Computed values

A free-standing 0.47 nm diameter [110] nanowire of Al3Sc in Pm-3m (6 atoms per repeat, as Al4Sc2, 300 K, current along the wire) was studied in DFT-r2SCAN (remark: not checked against measurements; another spin state competes), where its ballistic Landauer conductance equals 2.10 G₀, its area-specific ballistic conductance G_bal/A equals 0.918 ×10¹⁵ S/m², its per-area ballistic conductance ratio (G/A)/(G/A)_bulk equals 1.61 and its conductivity relative to bulk at the same constant relaxation time equals 0.793.

An Ag interstitial defect in monoclinic hafnium(IV) oxide (most stable geometry for each charge state) was studied in DFT-r2SCAN (remark: not checked against measurements), where its (+2/+1) CTL above the VBM equals 0.92 eV, its d(E_T − E_V)/dp, +2/+1 level equals -1 meV/GPa and its ∂(E_CBM − ε(+2/+1))/∂P equals 7 meV/GPa.